compound, space group, case, theory, largest lasting moment of a d shell in the paramagnet [μB], largest instantaneous moment of a d shell [μB]
FeCo3Pd, P1, Cm order, PBEsol+DMFT, 2.097, 2.535
rock-salt NiO, -, -, PBEsol+DMFT, 1.885, 1.913